DFT results

When rhombohedral Co3 Ir1 Sb4 Se3 Te1 (R3, No. 146) is calculated with PET-OMat-S (machine-learned potential), the compression modulus is 108 GPa.
When tetragonal Mn1 Sb2 (I4/mcm, No. 140) is calculated with MACE-MPA-0 (machine-learned potential), the compression modulus is 50 GPa.
We ran MACE-MPA-0 (machine-learned potential) on Cu5InTe (P4/mmm) and found that its compression modulus is 87 GPa.
When tetragonal Ag1 In2 Pt1 (P4/mmm, No. 123) is calculated with DFT (PBEsol), the compression modulus is 118 GPa.
When monoclinic ordered Al0.5In0.5P0.25As0.25Sb0.5 (Cm, No. 8) is calculated with DFT (PBEsol), the compression modulus is 56 GPa.
When tetragonal Bi4 Sc7 Zr1 (I-42m, No. 121) is calculated with PET-OMat-S (machine-learned potential), the compression modulus is 66 GPa.
We ran PBEsol+D3(BJ) on rhombohedral Al1 In1 O3 (R3m, No. 160) and found that its compression modulus is 194 GPa.
We ran r2SCAN meta-GGA on orthorhombic Al1 Ga1 N1 P1 (Pmn2_1, No. 31) and found that its compression modulus is 119 GPa.
We ran DFT (PBEsol) on hexagonal Ag3 Mg3 Zn2 (P-62m, No. 189) and found that its compression modulus is 63 GPa.
We ran DFT-LDA on cubic Ga1 Mg3 N1 (Pm-3m, No. 221) and found that its compression modulus is 80 GPa.
We ran DFT (PBEsol) on AlGa3SbAs3 (Pm) and found that its compression modulus is 65 GPa.
When cubic Ba2 Fe1 Lu1 O6 (Fm-3m, No. 225) is calculated with LC-ωPBE (remark: not the ground state), the compression modulus is 164 GPa.
We ran DFT (PBEsol) on tetragonal Au2 In3 Sc2 Zn1 (P-4m2, No. 115) and found that its compression modulus is 91 GPa.
We ran MACE-MPA-0 (machine-learned potential) on TiCr2Mn (F-43m) and found that its compression modulus is 180 GPa.
We ran EAM (force field) on MoPd3 (Pmm2) and found that its compression modulus is 153 GPa.
When hexagonal Al2 Au1 Cu1 O4 (P-6m2, No. 187) (1 + 1 superlattice) is calculated with DFT (PBEsol), the compression modulus is 188 GPa.